DFT results

With GGA-PBEsol, we obtain for RhNi7 [#225] (ε_biax = -1.6% in the (001) plane) a mass density of 9.935 g/cm³, an average nearest-neighbour interatomic distance of 2.448 Å, a shortest bond length from Rh to its first coordination sphere of 2.448 Å, a longest Rh–X distance (X = first-shell neighbor) of 2.491 Å and a (001) out-of-plane strain of 1.856 %.

Calculations on Mg2Ti2Ir2InAl [P-4m2] (+1% biaxial strain in the (001) plane, other dimensions held) with WC (remark: doubtful) yield an average electron effective mass of 1.71 mₑ.

Calculations on Cu2ZnPbTe4 [#39] (in the unit cell of Cu2ZnGeTe4) with r²SCAN yield an average nearest-neighbour interatomic distance of 2.557 Å and a ⟨d⟩ from the Pb site to its 4 NNs of 2.915 Å.

Calculations on TaTiMoPd [#99] (in the unit cell of HfTiMoPd) with HSE yield a calculated band gap of 0.0 eV.

With SevenNet-0 (machine-learned potential), we obtain for KMnC3N3 [#225] (remark: without LO-TO splitting) a highest optical phonon frequency at Γ of 1998 cm-1.

Calculations on Ga4BN4As [R3m] with rev-vdW-DF2 yield a cell volume per atom of 13 Å^3/atom.

Calculations on a two-dimensional structure of ZrSnSe4 (biaxial strain ε∥ = -1%) with DFT-LDA (remark: doubtful) yield a work function of 6.1 eV.

Calculations on NbWCo10 [#149] (under 1.5 GPa) with r²SCAN yield a total magnetic moment per atom of 1.2 μB per atom.